Calculated properties

Calculations on an In atom (bonded to 6 O; 2.59 Å from the defect) at an O vacancy holding two H (charge +2; as one H on metal and a hydroxyl; the missing O was bonded to 2 In and 2 Zn; nearest metals Zn at 1.9 Å, In at 2.4 Å, Zn at 2.7 Å, In at 2.7 Å and Zn at 3.1 Å) in amorphous ternary oxide containing indium and zinc in a mole ratio of 1 to 2 with HSE06 on r2SCAN geometries (remark: such values missed their lab check, which had only other elements; a learned potential made the glass) yield a quadrupole coupling constant C_Q of ¹¹⁵In of -90 MHz.
With PBEsol at r2SCAN's lattice, we obtain for the (Ga_Al–C_Al) defect complex in α-alumina (space group R-3c, #167) (charge +3, C1 symmetry, local vibrational mode: the highest of 3) (remark: its lab check passed, but had no case like this) a harmonic wavenumber ν̃ of 1404 cm⁻¹.
Calculations on the dissociation of adsorbed CH2C(O)CHCHCHC into adsorbed CH2C(O)CCHCHC and H on Pt(111) with harmonic transition-state theory on optB88-vdW//rev-vdW-DF2 (remark: the same calculation in rev-vdW-DF2 missed its lab check on barriers) yield a log10(kf/s⁻¹) at 200 °C of 8.2, a log10(kf/s⁻¹) at 300 °C of 9.2, a log10(kf/s⁻¹) at 400 °C of 10.0 and a lg(k_rev/s⁻¹) at 300 °C, site-normalised, unit coverages of 9.2.
Calculations on antipolar orthorhombic (Pbca) ZrO2 with Sn on 6.25% of the cation sites (clamped to the polar phase's (111) plane at 0% biaxial strain, in its own lowest orientation, one quasi-random Zr30Sn2O64 cell) with r2SCAN+rVV10 yield an effective coordination number of Sn of 6.9, a mean bond length around Sn of 2.134 Å, an effective coordination number of Zr of 6.8, a mean bond length around Zr of 2.152 Å, an effective coordination number of O of 3.5 and a mean bond length around O of 2.149 Å.
With DFT-HSE06, we obtain for missing O atom near the interface of a SiO2 film on Ge(001) (0.4 Å into the Ge from interface 2, at a site bonded to 2 Ge, Fermi level at the VBM of Ge, against O2 molecules) (remark: one site in one model; not checked against measurements) a defect formation energy E_f for q = 0 of 2.70 eV, a defect formation energy E_f for q = -1 of 4.53 eV and a defect formation energy E_f for q = -2 of 5.00 eV.
With HISS, we obtain for the (H_i–Mg_Si) defect complex in 4H-silicon carbide (space group P63mc, #186) (quasi-cubic Si site, spin moment 1 μB in charge state 0 and 0 μB in charge state -1) (remark: such values missed their lab check) a classical (Franck-Condon) emission energy for radiative electron capture at charge 0 of 2.32 eV, a vertical electron photoionization energy of the defect in charge state -1 of 3.22 eV, a vertical emission energy for recombination of a valence band hole with the defect in charge state -1 of 0.47 eV and a Franck-Condon photoionization energy for hole release from charge 0 of 1.36 eV.
With DFT-r2SCAN, we obtain for an O atom (bonded to 3 Ga; 3.65 Å from the defect) at an O vacancy holding one H (charge -1; as H on metal; the missing O was bonded to 3 Ga; nearest metals Ga at 1.6 Å, Ga at 1.7 Å, Ga at 2.2 Å, Ga at 3.2 Å and Ga at 3.3 Å) in amorphous ternary oxide containing gallium and zinc in a mole ratio of 5 to 1 (remark: not checked against measurements; a learned potential made the glass; metals trap two of the electrons; without the cell's charged background, about 0.2 eV higher per unit of positive charge; with the core hole its sign may differ) an initial-state contribution to the O 1s binding energy shift from the average over O atoms in the defect-free film of 0.47 eV and an initial-state contribution to the O 1s binding energy shift, referenced to the same atom with no defect present of -0.08 eV.
Calculations on B on the Zn site in zinc-blende ZnTe (+1 charge state, 1 × 10²⁰ defects per cm³, excluding phonon scattering by free carriers) with HSE06 (partly with r2SCAN force constants) + T-matrix and Boltzmann transport (remark: the same calculation in r2SCAN missed its lab check on dopants that give free carriers; the defect's scattering is probably a little low) yield a κL (300 K, boundary MFP 20 nm) of 2.44 W m⁻¹ K⁻¹, a κL (300 K, boundary MFP 100 nm) of 4.90 W m⁻¹ K⁻¹ and a κL (300 K, boundary MFP 1000 nm) of 9.61 W m⁻¹ K⁻¹.